DFT results

cubic Y2O3 (space group Ia-3), Al on Y's site next to F on O's site, charge +1, on the Y site with 6 O at 2.25 to 2.33 Å
functional: r2SCAN
remark: such values missed their lab check, which had only other elements
initial-state Y 3d binding-energy shift from the perfect crystal (one atom 2.6 Å from the defect's centre): 0.49 eV
initial-state Y 3d binding-energy shift from the perfect crystal (one atom 2.7 Å from the defect's centre, the lower in value of 2 sorts there): 0.54 eV
initial-state Y 3d binding-energy shift from the perfect crystal (one atom 2.7 Å from the defect's centre, the higher in value of 2 sorts there): 0.67 eV
initial-state Y 3d binding-energy shift from the perfect crystal (one atom 4.1 Å from the defect's centre): 0.54 eV
initial-state Y 3d binding-energy shift from the perfect crystal (one atom 4.3 Å from the defect's centre): 0.54 eV
initial-state Y 3d binding-energy shift from the perfect crystal (one atom 4.7 Å from the defect's centre): 0.02 eV